Computed values

## amorphous SiO2 with 4.1 OH per nm², reaction O-[C5H15N2Si]* + MoCl5 → O-MoCl4* + [C5H15N2Si]Cl at a full inhibitor layer of tris(dimethylamino)(methyl)silane (bound by SiMe(NMe2)3 + H* → SiC5H15N2* + C2H7N; 1.4 per nm²), 1.45 nm² cell
r2SCAN+rVV10 results
remark: one patch of a glass that a learned potential made; the slab has a lower form
reacting Si-Cl distance at the transition state: 2.23 Å
reacting Mo-O distance at the transition state: 2.16 Å
reacting Si-O distance at the transition state: 2.18 Å
reacting Mo-Cl distance at the transition state: 2.48 Å